Calculated properties

With rev-vdW-DF2, we obtain for BH3 adsorbed on the Rh(111) surface a shortest interfacial B–Rh bond, adsorbate B to surface Rh of 2.11 Å, a shortest interfacial H–Rh bond, adsorbate H to surface Rh of 1.80 Å and a boron–hydrogen bond length in the adsorbate of 1.32 Å.

Calculations on substitutional C on the Sb site (C_Sb) in zinc-blende aluminum antimonide (charge state -1) with HSE06 (partly with r2SCAN force constants) + T-matrix (remark: not checked against measurements; the defect's scattering is probably a little low; a weak resonance can come from the cell's size) yield a frequency of resonant phonon scattering of 3.3 THz.

With HSE06 on r2SCAN geometries, we obtain for an O atom (bonded to 3 In and 1 Zn; 2.92 Å from the defect) at an O vacancy holding one H (charge +1; as H on metal; the missing O was bonded to 2 In and 1 Zn; nearest metals In at 1.8 Å, Zn at 1.9 Å, In at 2.1 Å, In at 3.3 Å and Zn at 3.4 Å) in amorphous phase of In-Ga-Zn-O with 3:1:1 cation stoichiometry (remark: such values missed their lab check; a learned potential made the glass; includes a lasting rearrangement of the glass) a ¹⁷O quadrupole coupling constant (C_Q) of -2.38 MHz.

Calculations on substitutional S on the O site neighboring substitutional As on the Si site (S_O–As_Si) in α-quartz silicon dioxide (charge +1, atom: S with 1 As at 2.10 Å and 1 Si at 2.14 Å, part of the defect) with r2SCAN ΔSCF (remark: such values missed their lab check, which had only other elements) yield a ΔE_B(S 2p) relative to S_O (q = 0) of 2.26 eV, a S 2p initial-state CLS vs. S_O (q = 0) of 2.52 eV and a final-state contribution to the S 2p core-level shift relative to S on the O site in charge state 0 of -0.26 eV.

Calculations on interstitial Au in alpha-Al2O3 (R-3c) (net spin 1 μB at charge +2 and 0 μB at charge +1) with r2SCAN + one-dimensional multiphonon theory with HSE06 coupling (remark: the same atoms are lower as another defect; it has rearranged away from the named sites; such values missed their lab check badly, and real capture can be far faster) yield a direct NMP hole capture cross section, 300 K, charge state +1 of 6e-21 cm².

Calculations on Me-amd adsorbed on Al/Ni-terminated NiAl(110) precovered with 12.8 Al per nm² (0.94 nm² cell, Me-amd: N,N'-dimethylacetamidinate) with rev-vdW-DF2 yield an adsorption-induced work function change of -0.80 eV and a top harmonic vibrational frequency of the adsorbed species of 3003 1/cm.

Calculations on tetragonal (P42/nmc) HfO2 with Y on 6.25% of the cation sites and Nb on 6.25% of the cation sites (clamped to the polar phase's (001) plane at -2% biaxial strain, in its own lowest orientation, one quasi-random Hf28Y2Nb2O64 cell) with HSE06 on r2SCAN+rVV10 geometries (remark: not checked against measurements; the tetragonal cell is distorted, and is tetragonal only on average) yield a calculated band gap (counting any defect levels) of 4.90 eV.

Calculations on substitutional Bi on the Mg site (Bi_Mg) in MgO (magnesia) (Fm-3m) (+1 charge state, 1 × 10²⁰ defects per cm³, excluding phonon scattering by free carriers) with r2SCAN + T-matrix and Boltzmann transport (remark: this method missed its lab check on dopants that give free carriers; the defect's scattering is probably a little low) yield a κ_L (300 K, defect IFC perturbation only) of 39.7 W/m·K.

Calculations on the band of the N-C stretch of CH3 bonded to N (mixed with the skeletal bend at N bonded to two C and Hf; the highest in wavenumber of 3 such; one mode per cell) at the reacting site after the step N-H* + Hf(NEtMe)4 → N-Hf(NEtMe)3* + HNEtMe on β-Si3N4(0001) with 6.0 NH2/nm² and 6.0 NH/nm² (A_cell = 1.5 nm²) with rev-vdW-DF2 (remark: such values missed their lab check in r2SCAN+rVV10; the product may have lower forms) yield a harmonic frequency ω of 1104 1/cm.

Calculations on the ligand-exchange reaction Ir(acac)(CO)2 + SiH2Cl2 → IrCl(CO)2 + SiH2ClOC(CH3)(CHC(CH3)(O)) in the gas phase (acac: acetylacetonate) with ωB97M-V//ωB97X-D3(BJ) yield an Eckart-barrier tunneling enhancement factor at the highest saddle point at 100 °C of 1, an Eckart-barrier tunneling enhancement factor at the highest saddle point at 200 °C of 1, an Eckart-barrier tunneling enhancement factor at the highest saddle point at 300 °C of 1 and an Eckart-barrier tunneling enhancement factor at the highest saddle point at 400 °C of 1.

Calculations on an O atom (neighbours Ga at 1.88 Å (which has 4 O), Ga at 1.91 Å (4 O), In at 2.19 Å (5 O), In at 2.55 Å (6 O); 2.25 Å from the defect) at an O vacancy (charge +2; the missing O was bonded to 4 In and 1 Ga; nearest metals Ga at 2.2 Å, In at 2.2 Å, In at 2.4 Å, In at 2.5 Å and In at 2.6 Å) in amorphous In-Ga oxide (In:Ga = 3:1) with LAK with a full core hole on r2SCAN geometries (remark: such values missed their lab check; a learned potential made the glass; includes a lasting rearrangement of the glass) yield an O K-edge absorption onset shift relative to the same atom without the defect of 0.31 eV and an O K-edge XAS spectral centroid relative to that of the same atom in the absence of the defect of -0.18 eV.

With LAK on r2SCAN geometries, we obtain for an O atom (of a hydroxyl; neighbours In at 2.10 Å (which has 5 O), Ga at 2.22 Å (5 O), In at 2.28 Å (7 O); H at 1.011 Å; 1.01 Å from the defect) at interstitial H (charge -1; as a hydroxyl; nearest metals In at 2.4 Å, Zn at 2.5 Å, Ga at 2.6 Å, Zn at 2.9 Å and In at 3.0 Å) in InGaZnO4 (amorphous) (remark: such values missed their lab check; a learned potential made the glass; the structure isn't a minimum in HSE06; it may ionize in a larger cell; metals trap two of the electrons, and in HSE06 such forms are almost never as stable as charge +1; the sign means little, as η is near 1) a ¹⁷O quadrupole coupling constant (C_Q) of 5.51 MHz and a quadrupolar asymmetry of 0.91.